crystal & space group & system & method & remark & result \\
\hline
ordered InP$_{0.5}$As$_{0.25}$Sb$_{0.25}$ & #115 & at a pressure of 6 GPa & PBE+D4 & - & minimum optical phonon frequency ω$_{min}$ at the Γ point (imaginary modes negative) 31.13 cm⁻¹ \\
BiPSe$_4$ & #8 & - & PBE & doubtful: the gap is so narrow that the bands may be inverted & electron band mass 0.30 m0 \\
ordered Sc$_{0.5}$In$_{0.25}$Al$_{0.25}$N & #8 & at a pressure of 5 GPa & PBE & - & length of lattice vector a 10.41 Å; unit cell dimension b 3.136 Å; unit cell dimension c 5.406 Å; volumetric mass density 5.490 g/cm³; average nearest-neighbor distance ⟨d$_{NN}$⟩ 2.155 Å; shortest N–neighbor distance in the first coordination shell 2.095 Å \\
Hf$_3$Nb$_4$C$_3$N$_4$ & #8 & uniaxial [010] strain of +1% & PBEsol & - & calculated band gap E$_g$ 0.0 eV \\
LiAgCl$_2$ & #166 & uniaxial [1$\bar{1}$00] strain of +1.6% & optB88-vdW & without LO-TO splitting & maximum zone-center phonon frequency (no LO-TO splitting) 288 cm⁻¹ \\
Li2SiO3 & Cmc21 & - & r2SCAN & - & calculated band gap E$_g$ 6.1 eV \\
SnMgO$_2$ & #129 & - & PBE+D3 & - & mean atomic volume 15 Å³ per atom \\
In$_4$NPAs$_2$ & #6 & - & PBE & doubtful & G$_{Hill}$ 28.13 GPa; Young's modulus (Voigt–Reuss–Hill average) 73.03 GPa; Poisson's ratio (Voigt–Reuss–Hill average) 0.298; Vickers hardness (empirical model) 4.248 GPa; longitudinal wave velocity of the polycrystalline aggregate 4.235 km s⁻¹; aggregate shear-wave velocity V$_S$ 2.272 km s⁻¹ \\
ordered Sn$_{0.5}$Ge$_{0.25}$Si$_{0.25}$ & #156 & (0001) plane strained biaxially by +0.75% & PET-OMAD-S (machine-learned potential) & - & minimum optical phonon frequency ω$_{min}$ at the Γ point (imaginary modes negative) 43.74 cm⁻¹ \\
CuAu-ordered Ga2AsSb & P-4m2 & +3% uniaxial strain along [001] & MACE-MPA-0 (machine-learned potential) & - & energy relative to the unstrained structure 3.611 meV/atom; σ (uniaxial, tension positive) 1.480 GPa \\
Ga2AlSb3 & P3m1 & - & GW (G0W0@PBEsol) & - & calculated band gap E$_g$ 0.8 eV \\
ordered Mg$_{0.6}$Zn$_{0.4}$O & #12 & uniaxial [001] strain of -3% & PBE & - & calculated minimum vertical band gap 2.933 eV \\
SnSi7Ge8 & P-4m2 & at 2 GPa & PBE0@PBE & - & calculated minimum vertical band gap 1.384 eV \\
Zr$_6$AlSiC$_4$ & #187 & - & PBE & - & volumetric mass density 5.768 g/cm³; average nearest-neighbor distance ⟨d$_{NN}$⟩ 2.402 Å; length of lattice vector a 3.338 Å; unit cell dimension c 19.40 Å; mean first-shell distance at the Zr site 2.327 Å \\
Mn$_3$CoNi$_4$ & #65 & - & vdW-DF & - & net spin moment 1.8 μ_B/atom \\
TiNi$_2$Au & #225 & - & LDA & - & calculated band gap E$_g$ 0.0 eV \\
TiTa$_2$NbAl$_{12}$ & #47 & - & PET-MAD-S 1.6 (machine-learned potential) & without LO-TO splitting & maximum zone-center phonon frequency (no LO-TO splitting) 357 cm⁻¹ \\
In3Ga2AlP6 & Cm & - & r2SCAN & - & mean atomic volume 23 Å³ per atom \\
Cr4S3Se3 & R3 & -0.8% uniaxial strain along [0001] & PBEsol & - & net spin moment 0.0 μ_B/atom \\
Ga$_3$Al$_3$N$_3$As$_2$P & #157 & (0001) plane strained biaxially by -1.2% & PBEsol & - & mean atomic volume 16 Å³ per atom \\
MnPtBi & #131 & - & MACE-MPA-0 (machine-learned potential) & - & minimum optical phonon frequency ω$_{min}$ at the Γ point (imaginary modes negative) 52.75 cm⁻¹ \\
ordered In$_{0.5}$Ga$_{0.5}$AlSe$_3$ & #146 & - & MACE-MPA-0+D3(BJ) (machine-learned potential) & - & mean atomic volume 22 Å³ per atom \\
Au$_2$CoSn & #225 & same cell size and shape as Au$_2$PdSn & PBEsol & - & average nearest-neighbor distance ⟨d$_{NN}$⟩ 2.832 Å; average of the 8 shortest interatomic distances from the Co site 2.832 Å \\
Ga$_3$Al$_3$As$_5$Sb & #8 & - & MACE-MPA-0+D3(BJ) (machine-learned potential) & without LO-TO splitting & maximum zone-center phonon frequency (no LO-TO splitting) 364 cm⁻¹ \\